With hybrid DFT (HSE06), we obtain for trigonal InAl3P3N (P3m1) a formation energy per atom of -0.5 eV atom⁻¹.
With HSE12s+SOC, we obtain for monoclinic CuAl2Se3I (Cm) (at 8 GPa) a calculated Eg^dir of 2.421 eV.
With PET-OMAD-S (machine-learned potential), we obtain for tetragonal W4AlGe (I422) a formation energy per atom of 0.1 eV atom⁻¹.
With optPBE-vdW, we obtain for MgCdZnO3 (Imm2) a direction-averaged hole mass mh (harmonic mean) of 0.610 m0.
Calculations on cubic InZnF3 (Pm-3m) with G0W0+BSE yield a n_BSE(589 nm) of 1.973.
With DFT (r2SCAN), we obtain for orthorhombic Ga2AlSbAs2 (C222) a density ρ of 5.978 g/cm³, a mean nearest-neighbour distance of 2.633 Å, a lattice constant a of 7.274 Å, a unit-cell parameter b of 21.91 Å, a c lattice constant of 3.054 Å and an average distance d_avg from Sb to the 6 nearest atoms of 2.900 Å.
With DFT-PBEsol, we obtain for wurtzite-derived Mg2PN3 ((100) in-plane biaxial strain of +1%) a lowest Γ-point phonon frequency excluding acoustic modes (imaginary reported as negative) of 225.9 cm⁻¹, an orientation-averaged phonon thermal conductivity at 300 K of 24.80 W/m·K and an isotropic average of the lattice thermal conductivity tensor at 300 K in the absence of isotopic disorder of 25.40 W/m·K.
Calculations on trigonal CsAgSnCl6 (P312) with hybrid DFT (HSE06) yield a lowest Γ-point phonon frequency excluding acoustic modes (imaginary reported as negative) of 24.34 cm⁻¹.